Computed values

transition state for the gas-phase ligand-exchange reaction Rh(CH2CHCH2)3 + BH3 → RhH(CH2CHCH2)2 + BH2CH2CHCH2, elementary reaction 2 of 2 in the spin-singlet route | ωB97X-D3(BJ) | magnitude of ν_imag 94 cm⁻¹ | q_Hirshfeld (first reactant fragment) 0.03 e
transition state for the gas-phase addition reaction WO2Cl2 + SiH4 → WH(O)(SiH3O)Cl2, reaction path with spin multiplicity 1 | ωB97X-D3(BJ) | magnitude of ν_imag 292 cm⁻¹ | length of the extra tungsten-silicon bond connecting the two reaction partners 2.84 Å | Mayer bond order (MBO) of the additional W–Si bond linking the reactants 0.25 | q_Hirshfeld (first reactant fragment) -0.08 e
transition state of the gas-phase reaction Mo(cyclo[CH2CHCHCHCHCHCH])(CO)2 + cyclo[NHSiH2NHSiH2] → MoH(cyclo[CH2CHCHCHCHCHCH])(cyclo[NSiH2NHSiH2])(CO)2, singlet path; second reactant: a molecular model of a silazane ring of two Si; surface modeled: silicon nitride | ωB97X-D3(BJ) | magnitude of ν_imag 893 cm⁻¹ | length of the extra carbon-hydrogen bond connecting the two reaction partners 1.76 Å | Mayer bond order (MBO) of the additional C–H bond linking the reactants 0.15 | q_Hirshfeld (first reactant fragment) 0.28 e
transition state for the gas-phase ligand-exchange reaction IrF6 + Al(CH3)3 → Ir(CH3)F5 + Al(CH3)2F, quartet path, step 2 of 2 | ωB97X-D3(BJ) | magnitude of ν_imag 200 cm⁻¹ | length of the extra fluorine-aluminum bond connecting the two reaction partners 1.88 Å | Mayer bond order (MBO) of the additional F–Al bond linking the reactants 0.49 | q_Hirshfeld (first reactant fragment) -0.24 e | sum of atomic spin populations over the first reactant 2.28
transition state of the gas-phase protolysis ScCp3 + HCOOH → Sc(HCOO)Cp2 + CpH, reaction path with spin multiplicity 1 | ωB97X-D3(BJ) | magnitude of ν_imag 1226 cm⁻¹ | q_Hirshfeld (first reactant fragment) 0.01 e
activated complex in the gas-phase reaction between Al(CH3)3 and Si(NH2)(OSiH3)3 yielding Al(CH3)2(NH2) and Si(CH3)(OSiH3)3, singlet path; second reactant: a molecular model of an amino group on oxide; surface modeled: silicon oxynitride | ωB97X-D3(BJ) | magnitude of ν_imag 151 cm⁻¹ | length of the extra aluminum-silicon bond connecting the two reaction partners 2.69 Å | Mayer bond order (MBO) of the additional Al–Si bond linking the reactants 0.19 | q_Hirshfeld (first reactant fragment) 0.05 e
transition state of the gas-phase oxidative addition Ir(acac)(cod) + H2O → IrH(acac)(cod)(OH), singlet path; acac: acetylacetonate, cod: 1,5-cyclooctadiene | ωB97X-D3(BJ) | magnitude of ν_imag 1248 cm⁻¹ | q_Hirshfeld (first reactant fragment) 0.12 e
transition state of the gas-phase reaction Hf(MeCp)2(CH3)2 + HOSiH2OSiH2OH → Hf(OSiH2OSiH2OH)(MeCp)(CH3)2 + MeCpH, singlet path, step 2 of 2; path: direct proton transfer from the second OH; second reactant: a molecular model of a pair of neighbouring silanols; surface modeled: silica; MeCpH: 1-methylcyclopentadiene | ωB97X-D3(BJ) | magnitude of ν_imag 929 cm⁻¹ | length of the extra hafnium-oxygen bond connecting the two reaction partners 2.22 Å | Mayer bond order (MBO) of the additional Hf–O bond linking the reactants 0.47 | q_Hirshfeld (first reactant fragment) 0.19 e
transition state for the gas-phase addition reaction MoOCl4 + NH3 → Mo(NH2)(OH)Cl4, reaction path with spin multiplicity 1 | ωB97X-D3(BJ) | magnitude of ν_imag 1010 cm⁻¹ | q_Hirshfeld (first reactant fragment) -0.08 e
transition state for the gas-phase addition reaction OsO4 + BH3 → OsH(O)3(BH2O), elementary reaction 2 of 2 in the spin-singlet route | ωB97X-D3(BJ) | magnitude of ν_imag 241 cm⁻¹ | length of the extra osmium-boron bond connecting the two reaction partners 2.65 Å | Mayer bond order (MBO) of the additional Os–B bond linking the reactants 0.17 | q_Hirshfeld (first reactant fragment) -0.06 e
transition state of the gas-phase ligand exchange MoH2Cp2 + SiH2I2 → MoHCp2I + SiH3I, reaction path with spin multiplicity 1 | ωB97X-D3(BJ) | magnitude of ν_imag 259 cm⁻¹ | length of the extra molybdenum-silicon bond connecting the two reaction partners 3.55 Å | Mayer bond order (MBO) of the additional Mo–Si bond linking the reactants 0.12 | q_Hirshfeld (first reactant fragment) 0.53 e
activated complex in the gas-phase reaction between Al(CH3)3 and Si(OH)(OSiH3)3 yielding Al(CH3)2(OH) and Si(CH3)(OSiH3)3, singlet path; second reactant: a molecular model of a lone silanol; surface modeled: silica | ωB97X-D3(BJ) | magnitude of ν_imag 80 cm⁻¹ | q_Hirshfeld (first reactant fragment) 0.22 e